Computed values

compound, space group, case, method, remark, result
CCHO* on Mo(321), -, -, optB88-vdW//rev-vdW-DF2, the same calculation in rev-vdW-DF2 missed its lab check, "ΔE_form with CH4, H2O and H2 gases as the energy reference 0.80 eV"
3L-WS2 in the AbA-BcB-CbC configuration, -, "sites lettered from the bottom, anions in capitals", optB86b-vdW, not checked against measurements, cell parameter a (kept at the isolated-layer value) 3.168 Å; interlayer binding energy per interface 25.15 meV Å⁻²; electrostatic potential difference (vacuum above minus vacuum below) -57.3 mV; out-of-plane 2D polarization (positive upward) -0.507 pC/m
ScCo2Si2, I4/mmm, r2SCAN structure, LAK + Boltzmann transport with a constant relaxation time, the same calculation in r2SCAN missed its lab check on Hall coefficients for a constant mean free path; a component's sign depends on the scattering that is assumed, ordinary Hall coefficient for B ∥ a and ω_cτ ≪ 1 at 295 K (R_H < 0 for electrons) 4.89 ×10⁻¹⁰ m³/C; ordinary weak-field Hall coefficient at 295 K with the field along the c axis (negative for electron-like carriers) 2.60 ×10⁻¹⁰ m³/C; orientationally averaged weak-field ordinary Hall coefficient at 295 K 4.13 ×10⁻¹⁰ m³/C
polar orthorhombic (Pca21) ZrO2 with La on 6.25% of the cation sites and compensating vacancies on 1.56% of the O sites, -, "(001) film at +1% biaxial strain, one quasi-random Zr30La2O63 cell, single domain, axis 1 the long one and 3 along the polarization as counted from fluorite", r2SCAN, not checked against measurements, piezoelectric tensor element e33 -1.80 C m⁻²; piezoelectric tensor element e31 -2.61 C m⁻²; piezoelectric tensor element e32 -2.06 C m⁻²; piezoelectric tensor element e15 -0.57 C m⁻²; piezoelectric tensor element e24 0.57 C m⁻²
clean amorphous InGaZnO4 surface, -, "C atom (bonded to 3 H and Si; one of 2 alike) of intact adsorbed SiMe2(NMe2)2, coverage 0.86 per nm²", HSE06 ΔSCF on r2SCAN+rVV10 geometries, "not checked against measurements; one small patch, and a learned potential made the glass", C 1s binding energy shift relative to C bonded to 3 H and one Si in gas-phase SiMe2(NMe2)2 1.24 eV
clean α-Al2O3(0001) surface, -, "surface Al atom (bonded to 3 O, and to Cl of the adsorbate; 0.5 Å above the adsorbate-free surface's top heavy atom) beside reacted SnCl4 (split into Cl3Sn (on Al and O) and Cl (on Al)), coverage 0.73 per nm²", HSE06 ΔSCF on r2SCAN+rVV10 geometries, "its lab check passed, but had no case like this; its calibration, in a metal, may not carry over; other products may be lower", "Al 2p3/2 core ionization energy (relative to the vacuum level of the surface with no adsorbate, calibrated using one experimental peak) 77.82 eV"
formation of ScF(OH)2(H2O) and Sc(OH)3(H2O) from H2O and Sc(OH)2(OScF(OH)(H2O))(H2O) in aqueous solution, -, "undissociated molecules at 1 mol/L in pure water, no explicit solvent", LC-ωPBE-D3(BJ)/SMD//B3LYP-D4, checked against only a few measurements, Gibbs free energy of reaction at 25 °C 40.8 kJ mol⁻¹
"SrHfO3 (perovskite, 8 f.u. cell, 1 Nb in place of Hf, 1 N in place of O)", -, "lowest arrangement found, stress-free, space group P1", PBEsol, not checked against measurements, "lowest zone-center optical phonon frequency of the 40-atom cell without LO-TO splitting 67 cm⁻¹; highest Γ-point optical phonon frequency (40-atom cell, without LO-TO splitting) 891 cm⁻¹"
decomposition of adsorbed CCHCCHCHCC to adsorbed CHCCHCHCC and adsorbed atomic carbon on the Ru(10-11) surface, -, -, harmonic transition-state theory on RPBE//rev-vdW-DF2, -, "log10 k_fwd (s⁻¹) at 200 °C 3.7; log10 k_fwd (s⁻¹) at 300 °C 5.4; log10 k_fwd (s⁻¹) at 400 °C 6.6; log10 of the reverse rate coefficient in s⁻¹ per surface site at 300 °C, for unit coverages of the reacting species -0.3"
amorphous In-Ga oxide (In:Ga = 1:1), -, "Ga atom (bonded to 5 O at 1.85 to 2.35 Å), defect-free, quenched sample 2", r2SCAN, such values missed their lab check; a learned potential made the glass, nuclear quadrupole coupling constant C_Q of ⁷¹Ga -23.3 MHz; electric field gradient asymmetry parameter 0.24
gas-phase reaction Cu(OiPr) → Cu + OiPr, -, -, a collision-limit estimate on PBE0-D3(BJ), not checked against measurements, common logarithm of an upper bound on the high-pressure-limit rate constant in s⁻¹ at 200 °C -9.6; common logarithm of an upper bound on the high-pressure-limit rate constant in s⁻¹ at 300 °C -5.0; common logarithm of an upper bound on the high-pressure-limit rate constant in s⁻¹ at 400 °C -1.8
nitrogen substituting for oxygen in amorphous indium gallium zinc oxide (In:Ga:Zn = 1:2:1), -, "at an O site originally bonded to Ga at 1.85 Å, Ga at 1.86 Å, In at 2.22 Å", HSE06, "a learned potential made the glass; not checked against measurements, and a related check on crystals missed; one site in one model; includes a lasting rearrangement of the glass", reaction energy ΔE for V_O (charge 0) + ½N2 → filled site (charge -1) with E_F at the conduction band minimum (negative if favourable) -0.28 eV; reaction energy ΔE for V_O (charge +2) + ½N2 → filled site (charge -1) with E_F at the conduction band minimum (negative if favourable) 0.43 eV
"N2 adsorbed on bare α-quartz SiO2(0001), closed by siloxane bridges", -, "coverage 0.70 per nm², intact", r2SCAN+rVV10, not checked against measurements, "E_slab+ads − E_slab − E_ads,free -0.11 eV"
the gas-phase dissociative ionization e⁻ + Ba(OH) → Ba + OH⁺ + 2 e⁻, -, -, ωB97M-V//ωB97X-D3(BJ), not checked against measurements, thermochemical threshold at 0 K 17.37 eV
free pair of neutral lithium and argon atoms, -, "lowest electronic state found, spin-unrestricted", scalar-relativistic PBE0, unlike r2SCAN's, twice the total spin projection (2S_z) at 0.05 Å 1; twice the total spin projection (2S_z) at 0.125 Å 1
BH-covered Ir(111), -, 1.03 nm² cell, rev-vdW-DF2, -, "E_form per adsorbate (mean, 15.5 nm⁻², reference states BH3(g), H2(g)) -2.08 eV; E_form per adsorbate (mean, 17.4 nm⁻², reference states BH3(g), H2(g)) -1.85 eV; E_form per adsorbate (mean, 21.3 nm⁻², reference states BH3(g), H2(g)) -1.52 eV; E_form per adsorbate (mean, 23.3 nm⁻², reference states BH3(g), H2(g)) -1.35 eV"